Be-doped rock-salt MgO (1 Be replacing Mg in 16 formula units), (111) film at -1% biaxial strain, space group Cm, pseudocubic axes a ≤ b ≤ c, single domain at 0 K and fixed strain by PBEsol (remark: the same calculation in r2SCAN+rVV10 missed its lab check; r2SCAN+rVV10 misses the rise in permittivity seen in real (Be,Mg)O films) → average static permittivity ⟨ε_s⟩ 10.2, total (electronic + ionic) out-of-plane dielectric constant 10.8, a-axis static dielectric constant 10.1, ε_b(0) 10.1, static dielectric constant along c 10.4
OH-terminated α-quartz SiO2(0001) with 9.7 geminal OH groups per nm², ordered monolayer of the silanetriol C11H24O3Si (O-H* + R-Si(OH)3 → O-Si(OH)2R* + H2O, R = undec-10-enyl), molecular coverage 3.25 nm⁻², 2 per periodic cell by optB88-vdW on rev-vdW-DF2 geometries (remark: not checked against measurements; the silanes aren't cross-linked; includes a rearrangement of the surface) → average reaction energy per adsorbate (uncoated surface and gas as reference, negative = favourable) -1.56 eV